Computed values

a (1 0 1)-oriented Sn7Zn4Mg4As16 surface (P-4) was studied in RPBE (remark: relaxed again to a volume 9% larger than its try's), where its adsorption energy of atomic hydrogen at the GGA-RPBE level equals -0.29 eV, its RPBE-calculated adsorption energy E_ads for OH equals -0.35 eV and its ΔE_H* − ΔE_OH* from RPBE equals 0.05 eV.
Within RPBE, the (001) surface of Ta2NbHg (P4/nmm) is found to have an adsorption energy of atomic hydrogen at the GGA-RPBE level of 0.25 eV, a RPBE-calculated adsorption energy E_ads for OH of 0.62 eV and a ΔE_H* − ΔE_OH* from RPBE of -0.37 eV.
a (0 0 1)-oriented Ti4O5 surface (I4/m) (slab: large) was studied in RPBE, where its adsorption energy of atomic hydrogen at the GGA-RPBE level equals -0.10 eV.
Within RPBE, a (0 0 1)-oriented V4Si5As3 surface (P4mm) (slab: large) is found to have an adsorption energy of atomic hydrogen at the GGA-RPBE level of -0.20 eV and a RPBE adsorption energy difference E_ads(H) − E_ads(S) of 0.79 eV.
Within RPBE, a (0 0 1)-oriented RuSn2Ba3O9 surface (P4/mmm) is found to have an adsorption energy of atomic hydrogen at the GGA-RPBE level of -0.74 eV.
The (021) surface of ZrSi2 (Cmcm) (slab: large) was studied in RPBE, where its adsorption energy of atomic hydrogen at the GGA-RPBE level equals -0.45 eV.
a (1 0 0)-oriented γ-Ni3Mo surface (slab: large) was studied in RPBE, where its adsorption energy of atomic hydrogen at the GGA-RPBE level equals -0.59 eV, its adsorption energy of atomic nitrogen at the GGA-RPBE level equals -0.64 eV and its RPBE adsorption energy difference E_ads(H) − E_ads(N) equals 0.05 eV.
a (1 1 0)-oriented B20 cobalt monogermanide surface (slab: large) was studied in RPBE, where its adsorption energy of atomic hydrogen at the GGA-RPBE level equals -0.09 eV, its adsorption energy of atomic sulfur at the GGA-RPBE level equals -0.97 eV and its RPBE adsorption energy difference E_ads(H) − E_ads(S) equals 0.88 eV.
Within RPBE, a (11-21)-oriented dinickel germanide surface (P-62m) is found to have an adsorption energy of atomic hydrogen at the GGA-RPBE level of -0.44 eV, an adsorption energy of atomic sulfur at the GGA-RPBE level of -1.37 eV and a RPBE adsorption energy difference E_ads(H) − E_ads(S) of 0.93 eV.
The (010) surface of Y6RhTe5 (C2/m) (slab: large) was studied in RPBE, where its adsorption energy of atomic hydrogen at the GGA-RPBE level equals -0.62 eV, its RPBE-calculated adsorption energy E_ads for CH3 equals 0.08 eV and its ΔE_H* − ΔE_CH3* from RPBE equals -0.70 eV.
The (100) surface of Fe5Co9NiSi5 (P21) was studied in RPBE, where its adsorption energy of atomic hydrogen at the GGA-RPBE level equals -0.53 eV, its RPBE-calculated adsorption energy E_ads for OH equals -0.08 eV and its ΔE_H* − ΔE_OH* from RPBE equals -0.45 eV.
a (1 1 0)-oriented L21 GaTaNi2 surface was studied in RPBE, where its adsorption energy of atomic hydrogen at the GGA-RPBE level equals -0.66 eV, its RPBE-calculated adsorption energy E_ads for OH equals -1.60 eV and its ΔE_H* − ΔE_OH* from RPBE equals 0.93 eV.
a (0001)-oriented Mo2Nb5Pd2N6 surface (P3m1) was studied in RPBE, where its adsorption energy of atomic hydrogen at the GGA-RPBE level equals -0.20 eV.
Within RPBE, a (1 0 1)-oriented Zn3CuPt9Ni2Sc surface (Pmmm) is found to have an adsorption energy of atomic hydrogen at the GGA-RPBE level of -0.53 eV, a RPBE-calculated adsorption energy E_ads for OH of -0.45 eV and a ΔE_H* − ΔE_OH* from RPBE of -0.07 eV.
Within RPBE, a (0 1 1)-oriented CoFeSi2 surface (P21/m) is found to have an adsorption energy of atomic hydrogen at the GGA-RPBE level of -0.20 eV, an adsorption energy of atomic chlorine at the GGA-RPBE level of -1.07 eV and a RPBE adsorption energy difference E_ads(H) − E_ads(Cl) of 0.88 eV.
Pt23Ti3Mg2 (P2/m) was studied in RPBE, where its adsorption energy of atomic hydrogen at the GGA-RPBE level equals -0.45 eV, its RPBE-calculated adsorption energy E_ads for OH equals -0.49 eV and its ΔE_H* − ΔE_OH* from RPBE equals 0.04 eV.
a (0 0 1)-oriented Pd5MgSi surface (P4/mmm) was studied in RPBE, where its adsorption energy of atomic hydrogen at the GGA-RPBE level equals -0.26 eV.
Within RPBE, a (1 1 1)-oriented SnPd6Gd surface (Fm-3m) is found to have an adsorption energy of atomic hydrogen at the GGA-RPBE level of -0.51 eV, an adsorption energy of atomic oxygen at the GGA-RPBE level of 0.39 eV and a RPBE adsorption energy difference E_ads(H) − E_ads(O) of -0.91 eV.
a (0 1 0)-oriented GaTaSi surface (Cmcm) was studied in RPBE, where its adsorption energy of atomic hydrogen at the GGA-RPBE level equals -0.03 eV.
Within RPBE, a (0 0 1)-oriented Mo4KS8 surface (P-1) (slab: large) is found to have an adsorption energy of atomic hydrogen at the GGA-RPBE level of 0.12 eV, a RPBE-calculated adsorption energy E_ads for OH of 1.27 eV and a ΔE_H* − ΔE_OH* from RPBE of -1.15 eV.
a (0001)-oriented Ni3GeSi5 surface (P3m1) was studied in RPBE, where its adsorption energy of atomic hydrogen at the GGA-RPBE level equals -0.17 eV, its RPBE-calculated adsorption energy E_ads for CO equals -0.07 eV and its ΔE_H* − ΔE_CO* from RPBE equals -0.10 eV.
Within RPBE, a (1 0 0)-oriented Co4GeP3 surface (P21/m) is found to have an adsorption energy of atomic hydrogen at the GGA-RPBE level of -0.16 eV.
a (0 0 1)-oriented MgAg2SiS4 surface (I-42m) was studied in RPBE, where its adsorption energy of atomic hydrogen at the GGA-RPBE level equals 1.50 eV.
a (0 0 1)-oriented Ga4Pt3Cs surface (P4/mmm) was studied in RPBE (remark: relaxed again to a volume 10% larger than its try's), where its adsorption energy of atomic hydrogen at the GGA-RPBE level equals -0.01 eV.
a (1 0 1)-oriented Ni2Mg3 surface (P42/mnm) was studied in RPBE, where its adsorption energy of atomic hydrogen at the GGA-RPBE level equals -0.51 eV.
a (0 0 1)-oriented RuMgSi surface (P4/nmm) (slab: large) was studied in RPBE, where its adsorption energy of atomic hydrogen at the GGA-RPBE level equals -0.34 eV, its RPBE-calculated adsorption energy E_ads for CO equals -0.62 eV and its ΔE_H* − ΔE_CO* from RPBE equals 0.28 eV.
Within RPBE, a (0 0 1)-oriented ordered RhIn0.8Al0.2 surface (P2/m) is found to have an adsorption energy of atomic hydrogen at the GGA-RPBE level of -0.21 eV.
a (0 0 1)-oriented GaPt6La2 surface (C2/m) was studied in RPBE, where its adsorption energy of atomic hydrogen at the GGA-RPBE level equals -0.04 eV, its RPBE-calculated adsorption energy E_ads for CH3 equals 1.30 eV and its ΔE_H* − ΔE_CH3* from RPBE equals -1.34 eV.
Within RPBE, a (1 1 0)-oriented half-Heusler NiMgSb surface is found to have an adsorption energy of atomic hydrogen at the GGA-RPBE level of -0.38 eV.
The (100) surface of OsSbTe (P21/c) was studied in RPBE, where its adsorption energy of atomic hydrogen at the GGA-RPBE level equals -0.28 eV.
Within RPBE, a (0 1 0)-oriented SiTe3 surface (Pnma) (remark: relaxed again to a c axis 20% longer than its try's) is found to have an adsorption energy of atomic hydrogen at the GGA-RPBE level of -0.37 eV.
C54 TiSi2 (Fddd) was studied in RPBE, where its adsorption energy of atomic hydrogen at the GGA-RPBE level equals -0.10 eV.